a-Co-Fe-P (30 at.% Fe and 23 at.% P, balance Co); DFT-r2SCAN (remark: a learned potential made the glass); harmonic heat capacity (100 K) 0.242 J/(g K); harmonic heat capacity (150 K) 0.335 J/(g K); harmonic heat capacity (200 K) 0.387 J/(g K); harmonic heat capacity (250 K) 0.416 J/(g K); harmonic heat capacity (300 K) 0.435 J/(g K); harmonic heat capacity (400 K) 0.455 J/(g K)
amorphous silicon boron oxide (Si$_{0.78}$B$_{0.22}$O$_{1.89}$); r2SCAN+rVV10 (remark: a learned potential made the glass); electronic dielectric constant 2.13; static dielectric constant 3.66
a-(Hf$_{0.78}$Zr$_{0.22}$)O$_{2}$; r2SCAN+rVV10 (remark: a learned potential made the glass); mean Born charge (Hf) 5.03 e; mean Born charge (O) -2.52 e; mean Born charge (Zr) 5.10 e
amorphous titanium barium oxide (Ba/(Ti+Ba) = 0.41); r2SCAN+rVV10 (remark: a learned potential made the glass); density 4.59 g/cm³
a-AlN, gold at the aluminum position; DFT-HSE06 (remark: this method missed its lab check in oxides; a learned potential made the glass; only 3 of 6 sites gave a value; often inside a band); standard deviation over sites of the vertical level above valence band (charge 0 to +1) 0.04 eV
a-HfSiO$_{4}$, chlorine in an interstitial position, mean over sites; DFT-HSE06 (remark: this method failed its lab check; a learned potential made the glass); transition level above valence band (+1/0) 1.88 eV; transition level below conduction band (+1/0) 4.06 eV; transition level above valence band (0/-1) 1.24 eV; transition level below conduction band (0/-1) 4.70 eV; transition level above valence band (+1/-1) 1.56 eV; transition level below conduction band (+1/-1) 4.38 eV
a-Mn-B-P (31 at.% B and 9 at.% P, balance Mn); DFT-r2SCAN (remark: a learned potential made the glass; this method failed its lab check); vibrational thermal conductivity at 300 K 0.72 W/(m K)
amorphous hafnium silicon tantalum oxide (Si/(Hf+Si+Ta) = 0.24, Ta/(Hf+Si+Ta) = 0.12); DFT-r2SCAN (remark: a learned potential made the glass); static dielectric constant 13.778
a-Se-S-As (39 at.% S and 18 at.% As, balance Se); r2SCAN+rVV10 (remark: a learned potential made the glass); harmonic heat capacity (100 K) 0.262 J/(g K); harmonic heat capacity (150 K) 0.320 J/(g K); harmonic heat capacity (200 K) 0.352 J/(g K); harmonic heat capacity (250 K) 0.372 J/(g K); harmonic heat capacity (300 K) 0.384 J/(g K); harmonic heat capacity (400 K) 0.397 J/(g K)
a-Se-Ga-As-Ge (29 at.% Ga, 21 at.% As and 11 at.% Ge, balance Se); r2SCAN with HSE06's shift (remark: a learned potential made the glass); refractive index at 1550 nm 3.016
a-SiSrON (36.9 at.% Si, 1.9 at.% Sr, 31.8 at.% O and 29.3 at.% N); r2SCAN+rVV10 (remark: a learned potential made the glass); harmonic heat capacity (100 K) 0.201 J/(g K); harmonic heat capacity (150 K) 0.343 J/(g K); harmonic heat capacity (200 K) 0.471 J/(g K); harmonic heat capacity (250 K) 0.582 J/(g K); harmonic heat capacity (300 K) 0.676 J/(g K); harmonic heat capacity (400 K) 0.818 J/(g K)
amorphous Si82Al11B7 oxynitride with 80% N; r2SCAN+rVV10 (remark: a learned potential made the glass); density 2.908 g/cm³; Young's modulus 218.336 GPa; mean coordination of the cations 3.931; mean bond length 1.725 Å; formation energy -1.401 eV/atom